Calculated properties

The reaction Ru(dmbd)(CO)3 → Ru(dmbd)(CO)2* + CO (Ru(dmbd)(CO)3 = tricarbonyl(2,3-dimethylbutadiene)ruthenium) at a full inhibitor layer of acetic acid (bound by AcOH + OH* → C2H3O2* + H2O; 3.4 per nm²), less one molecule per cell, on a-SiO2 with an OH site density of 4.1 sites/nm² (1.45 nm² slab cell, gas phase at 10 Pa) was studied in transition-state theory on r²SCAN+rVV10 (remark: not checked against measurements; one patch of a glass that a learned potential made; the slab has a lower form; with estimated vibrations), where its base-10 logarithm of the per-site net rate in s⁻¹ at 150 °C, assuming no competing reactions equals -15.1, its base-10 logarithm of the per-site net rate in s⁻¹ at 250 °C, assuming no competing reactions equals -12.6 and its base-10 logarithm of the per-site net rate in s⁻¹ at 350 °C, assuming no competing reactions equals -10.8.
The reaction [C2H5O]* + Hf(NMe2)4 → NMe2* + [C2H5O]Hf(NMe2)3 (Hf(NMe2)4 = tetrakis(dimethylamido)hafnium) at a full inhibitor layer of ethanol (bound by EtOH → C2H5O* + ½ H2; 6.7 per nm²), less one molecule per cell, on clean (110) facet of W (1.48 nm² slab cell, gas phase at 10 Pa) was studied in transition-state theory on r²SCAN+rVV10 (remark: not checked against measurements; from a constrained structure, not a true saddle; the final products' energy is unknown; the reference layer relaxed to a lower form; with estimated vibrations), where its base-10 logarithm of the per-site net rate in s⁻¹ at 150 °C, assuming no competing reactions equals -36.6, its base-10 logarithm of the per-site net rate in s⁻¹ at 250 °C, assuming no competing reactions equals -30.9 and its base-10 logarithm of the per-site net rate in s⁻¹ at 350 °C, assuming no competing reactions equals -27.0.
Within transition-state theory on r²SCAN+rVV10, the reaction C4H9O2* + H* → C4H10O2 at a full inhibitor layer of butanal (bound by butanal + H* → C4H9O*; 3.0 per nm²) on hydroxylated monoclinic ZrO2(-111), with 4.5 bridging OH per nm² (1.33 nm² cell) (remark: this method missed its lab check on layers' densities and losses; the reference surface relaxed to a lower form) is found to have a base-10 logarithm of the per-site net rate in s⁻¹ at 150 °C, assuming no competing reactions of -11.4, a base-10 logarithm of the per-site net rate in s⁻¹ at 250 °C, assuming no competing reactions of -5.7, a base-10 logarithm of the per-site net rate in s⁻¹ at 350 °C, assuming no competing reactions of -1.8 and a base-10 logarithm of the per-site net rate in s⁻¹ at 450 °C, assuming no competing reactions of 1.0.
The reaction HfCl4 → HfCl3* + Cl* at a full inhibitor layer of butanethiol (bound by BuSH + OH* → C4H9S* + H2O; 3.3 per nm²), less one molecule per cell, on a-HfO2 with an OH site density of 6.7 sites/nm² (1.19 nm² slab cell, gas phase at 10 Pa) was studied in transition-state theory on r²SCAN+rVV10 (remark: not checked against measurements; one patch of a glass that a learned potential made; the product can fall back, so it assumes a further step that takes 1 s; with estimated vibrations), where its base-10 logarithm of the per-site net rate in s⁻¹ at 150 °C, assuming no competing reactions equals -6.4, its base-10 logarithm of the per-site net rate in s⁻¹ at 250 °C, assuming no competing reactions equals -5.2 and its base-10 logarithm of the per-site net rate in s⁻¹ at 350 °C, assuming no competing reactions equals -4.5.
Within transition-state theory on HSE06-D3(BJ)//r²SCAN+rVV10, the reaction O-H* + Ru(EtCp)2 → O-Ru(EtCp)* + EtCpH (Ru(EtCp)2 = bis(ethylcyclopentadienyl)ruthenium) at a full inhibitor layer of (dimethylamino)trimethylsilane (bound by SiMe3(NMe2) + H* → SiC3H9* + C2H7N; 3.9 per nm²), less one molecule per cell, on a-Ta2O5 with an OH site density of 4.7 sites/nm² (1.27 nm² slab cell, gas phase at 10 Pa) (remark: not checked against measurements; crowded by its periodic images; one patch of a glass that a learned potential made; the slab has a lower form; with estimated vibrations) is found to have a base-10 logarithm of the per-site net rate in s⁻¹ at 150 °C, assuming no competing reactions of -27.5, a base-10 logarithm of the per-site net rate in s⁻¹ at 250 °C, assuming no competing reactions of -22.7 and a base-10 logarithm of the per-site net rate in s⁻¹ at 350 °C, assuming no competing reactions of -19.4.
The reaction N-H* + Hf(OiPr)4 → N-Hf(OiPr)3* + iPrOH (Hf(OiPr)4 = tetraisopropoxohafnium) on β-Si3N4(0001) surface with OH and NH densities of 6.0 and 6.0 nm⁻², respectively (1.50 nm² slab cell, gas phase at 10 Pa) was studied in transition-state theory on r²SCAN+rVV10 (remark: this method missed its lab check on sticking probabilities; a lower path may exist; the slab has a lower form; with estimated vibrations), where its base-10 logarithm of the per-site net rate in s⁻¹ at 150 °C, assuming no competing reactions equals -1.2, its base-10 logarithm of the per-site net rate in s⁻¹ at 250 °C, assuming no competing reactions equals -0.4, its base-10 logarithm of the per-site net rate in s⁻¹ at 350 °C, assuming no competing reactions equals -1.1 and its base-10 logarithm of the per-site net rate in s⁻¹ at 450 °C, assuming no competing reactions equals -1.6.
The reaction O-H* + MoCl5 → O-MoCl4* + HCl at a full inhibitor layer of acetylacetone (enol) (bound by Hacac + OH* → C5H7O2* + H2O; 2.8 per nm²), less one molecule per cell, on Cu2O(100) with a bridging OH density of 5.6 nm⁻², as a model of the native oxide on Cu (1.43 nm² slab cell, gas phase at 10 Pa) was studied in transition-state theory on HSE06-D3(BJ)//r²SCAN+rVV10 (remark: not checked against measurements; an unconfirmed saddle; its electronic state is in doubt; with estimated vibrations), where its base-10 logarithm of the per-site net rate in s⁻¹ at 250 °C, assuming no competing reactions equals 1.9, its base-10 logarithm of the per-site net rate in s⁻¹ at 400 °C, assuming no competing reactions equals 3.9 and its base-10 logarithm of the per-site net rate in s⁻¹ at 550 °C, assuming no competing reactions equals 4.0.
The reaction MoOCl3* + H2 → MoHCl3(OH)* on amorphous Al2O3 with 7.2 OH per nm², carrying the product of O-H* + MoOCl4 → O-MoOCl3* + HCl (1.11 nm² cell, gas at 10 Pa) was studied in transition-state theory on rev-vdW-DF2//r²SCAN+rVV10 (remark: not checked against measurements; one patch of a glass that a learned potential made; the product can fall back, so it assumes a further step that takes 1 s; the slab has a lower form; with estimated vibrations), where its base-10 logarithm of the per-site net rate in s⁻¹ at 150 °C, assuming no competing reactions equals -18.7, its base-10 logarithm of the per-site net rate in s⁻¹ at 250 °C, assuming no competing reactions equals -15.9, its base-10 logarithm of the per-site net rate in s⁻¹ at 350 °C, assuming no competing reactions equals -15.2 and its base-10 logarithm of the per-site net rate in s⁻¹ at 450 °C, assuming no competing reactions equals -14.7.
The reaction HfCp2Cl2 → C10H9Cl2Hf* + H* (by C-H scission; HfCp2Cl2 = dichlorobis(cyclopentadienyl)hafnium) at a full inhibitor layer of (dimethylamino)trimethylsilane (bound by SiMe3(NMe2) → SiC5H14N* + ½ H2; 1.9 per nm²) on clean (0001) facet of Ru (1.57 nm² slab cell, gas phase at 10 Pa) was studied in transition-state theory on optB88-vdW//r²SCAN+rVV10 (remark: not checked against measurements; an unconfirmed saddle; assumes that the H is carried off; the inhibitors move aside, over an unknown barrier; with estimated vibrations), where its base-10 logarithm of the per-site net rate in s⁻¹ at 150 °C, assuming no competing reactions equals 2.6, its base-10 logarithm of the per-site net rate in s⁻¹ at 250 °C, assuming no competing reactions equals 1.8 and its base-10 logarithm of the per-site net rate in s⁻¹ at 350 °C, assuming no competing reactions equals 1.3.
Within transition-state theory on rev-vdW-DF2//r²SCAN+rVV10, the reaction RuO4 → RuO3* + O* at a full inhibitor layer of butylamine (bound by BuNH2 → C4H10N* + ½ H2; 5.6 per nm²) on bare TiN(100) (1.78 nm² cell, gas at 10 Pa) (remark: not checked against measurements; an unconfirmed saddle; its electronic state is in doubt; other bonds change too; the inhibitors move aside, over an unknown barrier; with estimated vibrations) is found to have a base-10 logarithm of the per-site net rate in s⁻¹ at 150 °C, assuming no competing reactions of 4.3, a base-10 logarithm of the per-site net rate in s⁻¹ at 250 °C, assuming no competing reactions of 4.3 and a base-10 logarithm of the per-site net rate in s⁻¹ at 350 °C, assuming no competing reactions of 4.2.
The reaction [C4H9S]* + MoCl5 → Cl* + [C4H9S]MoCl4 at a full inhibitor layer of butanethiol (bound by BuSH + OH* → C4H9S* + H2O; 4.1 per nm²), less one molecule per cell, on amorphous MoO3 with 4.1 OH per nm² (a model of molybdenum's native oxide) (1.46 nm² cell, gas at 10 Pa) was studied in transition-state theory on HSE06-D3(BJ)//r²SCAN+rVV10 (remark: not checked against measurements; a structure isn't fully relaxed; one patch of a glass that a learned potential made; other bonds change too; with estimated vibrations), where its base-10 logarithm of the per-site net rate in s⁻¹ at 250 °C, assuming no competing reactions equals 0.2, its base-10 logarithm of the per-site net rate in s⁻¹ at 400 °C, assuming no competing reactions equals 0.9 and its base-10 logarithm of the per-site net rate in s⁻¹ at 550 °C, assuming no competing reactions equals 0.7.
The reaction H2 → H* + H* (on the surface's metal atoms) on bare cubic TaN(100), distorted (1.54 nm² slab cell, gas phase at 10 Pa) was studied in transition-state theory on r²SCAN+rVV10 (remark: this method missed its lab check on barriers; a structure isn't fully relaxed; assumes that the H is carried off; the ideal slab's distortion is peculiar to this cell), where its base-10 logarithm of the per-site net rate in s⁻¹ at 150 °C, assuming no competing reactions equals 1.4, its base-10 logarithm of the per-site net rate in s⁻¹ at 250 °C, assuming no competing reactions equals 1.7, its base-10 logarithm of the per-site net rate in s⁻¹ at 350 °C, assuming no competing reactions equals 1.9 and its base-10 logarithm of the per-site net rate in s⁻¹ at 450 °C, assuming no competing reactions equals 2.0.